DFT results

Crystal, System, Functional, Remark, Electron affinity [eV]
CdSeMoO6, sheet, rSCAN, -, 5.19
ZrSnS₄, "ultrathin sheet, +0.5% biaxial strain in its plane", GGA-PBE, -, 6.31
BN, sheet, SCAN, -, 0.83
GeSnS₂Se₂, ultrathin sheet, DFT-LDA, -, 5.81
Bi₅SbSeTe₈, ultrathin sheet, PBE0@PBE, -, 4.04
ordered In₀.₅Ga₀.₅Se, ultrathin sheet, PBE+D3(BJ), doubtful, 4.33
GeBiGaSe₄, "ultrathin sheet, on the lattice of GeBiSbSe4", GGA-PBE, -, 5.11
PtSSe, sheet, DFT-LDA, doubtful, 4.77
InSe, sheet, HSEsol, -, 4.07
GeSb2SeTe3, sheet, DFT-LDA, doubtful, 4.47
Bi₂InSbSe₆, ultrathin sheet, GGA-PBE, doubtful, 4.76
Sn₂SiGeSe₈, "ultrathin sheet, +2.4% biaxial strain in its plane", r2SCAN+rVV10, -, 5.91
PbCl₂, ultrathin sheet, DFT-LDA, -, 4.54
SnPtS₃Se, ultrathin sheet, DFT-LDA, doubtful, 5.14
BiAsSe₂Te, ultrathin sheet, GGA-PBE, doubtful, 4.96
MoTe₂, "ultrathin sheet, +4.8% uniaxial strain along a shortest lattice vector, other dimensions held", PBE0@PBE, -, 3.28
HfS2, sheet, RPBE, -, 5.13
SnGeBi₄Se₈, "ultrathin sheet, -1.2% biaxial strain in its plane", SCAN, doubtful, 5.59
BSb, ultrathin sheet, DFT-LDA, -, 4.41
VReS₄, ultrathin sheet, GGA-PBEsol, -, 4.40
InS, ultrathin sheet, rSCAN, -, 3.70
HfZrTe₂Se₂, "ultrathin sheet, +1.6% biaxial strain in its plane", r²SCAN, doubtful, 4.84
HfSeTe, "ultrathin sheet, +3% biaxial strain in its plane", GGA-PBEsol, doubtful, 4.73
LiBiCl4, "sheet, +1.5% biaxial strain in its plane", GGA-PBE, -, 4.73
HfSe₂, ultrathin sheet, r2SCAN+SOC, -, 5.46
CaPb₃I₈, "ultrathin sheet, +1.5% biaxial strain in its plane", PBE+D3(BJ), -, 3.85
WSSe, "sheet, +1.5% biaxial strain in its plane", HSE, doubtful, 4.10
MoSeTe, ultrathin sheet, HSEsol, "doubtful: the step to a band edge, which was taken from another method's bands, may not hold here", 4.04
ordered AlTe₀.₅Se₀.₅, "ultrathin sheet, +2% biaxial strain in its plane", LAK, doubtful, 3.46
CdF2, sheet, RPBE, -, 4.64
WMoS2Te2, "sheet, +1% biaxial strain in its plane", GGA-PBE, doubtful, 4.94
SnMgO₂, ultrathin sheet, GGA-PBE, -, 2.80